Calculated properties

Compound, Case, Functional, Remark, Length of the new Si-F bond in the product [Å], Length of the new Si-H bond in the product [Å]
Si(100)-(2×1):H with one H per dimer atom, "etch step (*Si)2(*SiH)SiF + HF(g) → (*Si)(*SiH)SiF2 + *SiH (HF breaking the Si-Si back bond; doped with P; P in place of a subsurface Si, two bonds from the site), 1.18 nm² cell", r²SCAN+rVV10, "a state is metallic, and so sensitive to the k-mesh; for very heavy doping, and the dopant's effect is uncertain by about 0.1 eV", 1.60, 1.49